Computed values

Calculations on cubic perovskite cesium cadmium fluoride [Pm-3m, #221] with r2SCAN yield a volume of 18.1 Å³/atom.
Calculations on K8Se3S [Pm-3m] with PBEsol yield a volume of 35.4 Å³/atom.
Calculations on hexagonal SrCdGe [P-6m2, #187] with PBEsol yield an elastic constant C13 of 21.78 GPa, an elastic constant C33 of 50.87 GPa, an elastic constant C44 of 22.36 GPa, a Drude plasma energy (mean over directions) of 3.067 eV, a Drude plasma energy (in the basal plane) of 3.210 eV and a Drude plasma energy (along c) of 2.759 eV.
With optB88-vdW, we obtain for cubic barium chloride [Fm-3m, #225] a mean electron effective mass of 0.32 m_e.
With r2SCAN, we obtain for trigonal Nb4Al2CN [P-3m1, #164] a volume of 14.2 Å³/atom.
With HSE06, we obtain for orthorhombic Sc2InN3 [Immm, #71] a theoretical band gap of 2.25 eV.
Calculations on fcc Ir [Fm-3m] (+1.5% biaxial strain in the (001) plane) with r2SCAN yield a resistivity times mean free path, ρλ (in the basal plane) of 3.715 10⁻¹⁶ Ω m², a resistivity times mean free path, ρλ (along c) of 3.947 10⁻¹⁶ Ω m², an energy relative to the unstrained cell of 13.20 meV/atom and a mean in-plane stress, positive in tension of 9.728 GPa.
Calculations on FeAs2 [Pnnm] (-1.5% uniaxial strain along [100]) with r2SCAN yield a theoretical smallest direct gap of 0.669 eV.